Calculated properties

Within transition-state theory on r2SCAN+rVV10, H2 adsorbed on β-Si3N4(0001) with 6.0 OH and 6.0 NH per nm², carrying the product of O-H* + Ru(acac)2(CO)2 → O-Ru(acac)(CO)2* + Hacac (1.50 nm² cell, gas at 10 Pa) (remark: not checked against measurements; the precursor's own reaction is doubtful; the slab has a lower form) is found to have a log10 θ_mol,eq (fractional, non-reactive) at 250 °C of -7.6. Tricarbonyl(trimethylenemethane)ruthenium adsorbed on a full inhibitor layer of butanoic acid (bound by nPrCOOH → C4H7O2* + ½ H2; 6.3 per nm²), less one molecule per cell, on bare Ru(0001) (1.57 nm² cell, gas at 10 Pa) was studied in transition-state theory on optB88-vdW//r2SCAN+rVV10 (remark: not checked against measurements; with estimated vibrations), where its log10 θ_mol,eq (fractional, non-reactive) at 250 °C equals -10.0. MoCl5 adsorbed on a full inhibitor layer of isopropanol (bound by iPrOH → C3H7O* + ½ H2; 5.0 per nm²) on pristine TiN(100) (1.78 nm² slab cell, gas phase at 10 Pa) was studied in transition-state theory on optB88-vdW//r2SCAN+rVV10 (remark: not checked against measurements; each molecule is taken to wait as the bound ion; the adsorbed precursor is ionized, so this holds only at about one per cell; with estimated vibrations), where its log10 θ_mol,eq (fractional, non-reactive) at 400 °C equals 0.0. Within transition-state theory on optB88-vdW//r2SCAN+rVV10, MoO2Cl2 adsorbed on a full inhibitor layer of phenylphosphonic acid (bound by PhPO3H2 + OH* → PC6H6O3* + H2O; 3.4 per nm²) on a-SiO2 slab with 4.1 surface OH per nm² (1.45 nm² slab cell, gas phase at 10 Pa) (remark: not checked against measurements; one patch of a glass that a learned potential made; the slab has a lower form; with estimated vibrations) is found to have a log10 θ_mol,eq (fractional, non-reactive) at 400 °C of -5.8. Within transition-state theory on HSE06-D3(BJ)//r2SCAN+rVV10, H2O adsorbed on a full inhibitor layer of ethanol (bound by EtOH + OH* → C2H5O* + H2O; 3.4 per nm²) on amorphous WO3 with 4.1 × 10¹⁴ OH/cm² (model of W native oxide) (1.46 nm² slab cell, gas phase at 10 Pa) (remark: r2SCAN+rVV10 missed its lab check on layers' densities and losses; one patch of a glass that a learned potential made) is found to have a log10 θ_mol,eq (fractional, non-reactive) at 250 °C of -8.1. Tricarbonyl(trimethylenemethane)ruthenium adsorbed on a full inhibitor layer of butanethiol (bound by BuSH → C4H9S* + H*; 0.8 per nm²) on adsorbate-free amorphous HfO2 (1.19 nm² slab cell, gas phase at 10 Pa) was studied in transition-state theory on HSE06-D3(BJ)//r2SCAN+rVV10 (remark: not checked against measurements; one patch of a glass that a learned potential made; with estimated vibrations), where its log10 θ_mol,eq (fractional, non-reactive) at 250 °C equals -1.5. HfCl4 adsorbed on a full inhibitor layer of butanethiol (bound by BuSH → C4H9S* + ½ H2; 5.6 per nm²) on bare Cu(110) surface (1.08 nm² slab cell, gas phase at 10 Pa) was studied in transition-state theory on optB88-vdW//r2SCAN+rVV10 (remark: not checked against measurements; with estimated vibrations), where its log10 θ_mol,eq (fractional, non-reactive) at 250 °C equals -9.1. Within transition-state theory on optB88-vdW//r2SCAN+rVV10, dimethylbis(methylcyclopentadienyl)hafnium adsorbed on a full inhibitor layer of (dimethylamino)trimethylsilane (bound by SiMe3(NMe2) → SiC5H14N* + ½ H2; 2.0 per nm²), less one molecule per cell, on bare W(110) surface (1.48 nm² slab cell, gas phase at 10 Pa) (remark: not checked against measurements; with estimated vibrations) is found to have a log10 θ_mol,eq (fractional, non-reactive) at 250 °C of -0.3. GeCl4 adsorbed on H-terminated Si(110) (one H per top-layer Si atom) (1.25 nm² slab cell, gas phase at 10 Pa) was studied in transition-state theory on r2SCAN+rVV10 (remark: not checked against measurements), where its log10 θ_mol,eq (fractional, non-reactive) at 250 °C equals -9.6. Within transition-state theory on rev-vdW-DF2//r2SCAN+rVV10, (cyclopentadienyl)indium adsorbed on a full inhibitor layer of aniline (bound by aniline → C6H6N* + ½ H2; 2.6 per nm²) on bare Mo(110) surface (1.54 nm² slab cell, gas phase at 10 Pa) (remark: not checked against measurements; with estimated vibrations) is found to have a log10 θ_mol,eq (fractional, non-reactive) at 250 °C of -8.2. Within transition-state theory on r2SCAN+rVV10, MoO2Cl2 adsorbed on a full inhibitor layer of butanethiol (bound by BuSH + OH* → C4H9S* + H2O; 5.8 per nm²), less one molecule per cell, on La2O3(0001) (hexagonal, hydroxylated, 10.0 OH/nm²) (1.20 nm² slab cell, gas phase at 10 Pa) (remark: not checked against measurements; the slab has a lower form; the surface has many forms, and lower ones may exist; with estimated vibrations) is found to have a log10 θ_mol,eq (fractional, non-reactive) at 400 °C of -9.5.